| crystal | space group | case | functional | remark | result |
|---|---|---|---|---|---|
| HfInC2 | P2/m | - | rev-vdW-DF2 | - | average DOS within approximately ±0.4 eV of the Fermi level 0.441 states/eV per atom |
| WMoB4 | P-6m2 | V substituting for W, 25% V | r2SCAN meta-GGA | - | average DOS within approximately ±0.4 eV of the Fermi level 0.297 states/eV per atom |
| ordered Ta0.75Nb0.25SiC2 | I-4m2 | neutral tantalum vacancy defect (site 2 of 2), 32-atom cell | DFT (PBE) | - | average DOS within approximately ±0.4 eV of the Fermi level 0.343 states/eV per atom |
| TaNbCN | P3m1 | selenium replacing carbon, 1 in 9 | SCAN | - | average DOS within approximately ±0.4 eV of the Fermi level 0.346 states/eV per atom |
| CsFe2SiAs | I4mm | potassium replacing cesium, 1 in 5 | DFT (PBEsol) | - | average DOS within approximately ±0.4 eV of the Fermi level 0.796 states/eV per atom; electron spin polarization in an energy window around E_F -61.26 %; net spin magnetization integrated over the cell 11.51 μB; maximum site-projected spin moment 1.387 μB |
| MoNbS2Se2 | P3m1 | neutral molybdenum vacancy defect, 24-atom cell | PBEsol+D3(BJ)-ATM+SOC | - | average DOS within approximately ±0.4 eV of the Fermi level 0.578 states/eV per atom |
| YHg | Pm-3m | neutral native mercury interstitial, 32-atom cell | r2SCAN meta-GGA | - | average DOS within approximately ±0.4 eV of the Fermi level 0.708 states/eV per atom |
| SnSi4C3Ge2 | Cm | B substituting for C (site 1 of 3), 16.7% B | r2SCAN meta-GGA | - | average DOS within approximately ±0.4 eV of the Fermi level 0.176 states/eV per atom |
| TiMo | Pm-3m | hafnium replacing titanium, 1 in 16 | DFT-LDA | - | average DOS within approximately ±0.4 eV of the Fermi level 1.500 states/eV per atom |
| Ta2NbSi6 | C222 | - | DFT (PBEsol) | - | average DOS within approximately ±0.4 eV of the Fermi level 0.315 states/eV per atom |
| HfTaSe3Te | Pm | yttrium replacing hafnium (next to 6 Se), 25% Y | r2SCAN meta-GGA | doubtful | average DOS within approximately ±0.4 eV of the Fermi level 0.348 states/eV per atom |
| Fe3Sn | Fm-3m | neutral iron antisite on the tin site, 32-atom cell | DFT-LDA | - | average DOS within approximately ±0.4 eV of the Fermi level 0.981 states/eV per atom; electron spin polarization in an energy window around E_F -24.97 %; net spin magnetization integrated over the cell 49.96 μB; maximum site-projected spin moment 2.545 μB |
| Zr2CS MAX phase | P63/mmc | Ti substituting for Zr, 1 in 16 | DFT (PBEsol) | - | average DOS within approximately ±0.4 eV of the Fermi level 0.229 states/eV per atom |
| C15 ZrFe2 | Fd-3m | Pt substituting for Fe, 1 in 16 | DFT (PBEsol) | - | average DOS within approximately ±0.4 eV of the Fermi level 1.010 states/eV per atom; electron spin polarization in an energy window around E_F -20.23 %; net spin magnetization integrated over the cell 21.94 μB; maximum site-projected spin moment 1.732 μB |
| ordered Ge0.125Si0.875 | R3 | neutral germanium antisite on the silicon site (site 1 of 3), 32-atom cell | r2SCAN+rVV10 | - | average DOS within approximately ±0.4 eV of the Fermi level 0.088 states/eV per atom |
| 1T-PtSe2 | P-3m1 | under -2% of biaxial strain in the (0001) plane | PBE+D3(BJ) | - | average DOS within approximately ±0.4 eV of the Fermi level 0.259 states/eV per atom |
| TaW2Mo2N5 | P-6m2 | - | DFT (PBE) | - | average DOS within approximately ±0.4 eV of the Fermi level 0.501 states/eV per atom |
| Zr3CN2 | I4/mmm | - | LAK | - | average DOS within approximately ±0.4 eV of the Fermi level 0.249 states/eV per atom |
| pyrite-type OsS2 | - | nitrogen replacing sulfur, 1 in 32 | r2SCAN meta-GGA | doubtful | average DOS within approximately ±0.4 eV of the Fermi level 0.152 states/eV per atom |
| TaNbN2 | Amm2 | under +3% of biaxial strain in the (11-20) plane | DFT (PBE) | - | average DOS within approximately ±0.4 eV of the Fermi level 0.190 states/eV per atom |
| RuNiAl2 | Fm-3m | - | DFT-LDA | - | average DOS within approximately ±0.4 eV of the Fermi level 0.378 states/eV per atom |
| CaIn2 | P63/mmc | - | DFT (PBEsol) | - | average DOS within approximately ±0.4 eV of the Fermi level 0.187 states/eV per atom |
| PdNi3Si4 | Pm | - | DFT (PBE) | - | average DOS within approximately ±0.4 eV of the Fermi level 0.282 states/eV per atom |
| Sr2CuO3 | Immm | yttrium replacing strontium, 25% Y | DFT (PBE) | doubtful | average DOS within approximately ±0.4 eV of the Fermi level 0.241 states/eV per atom |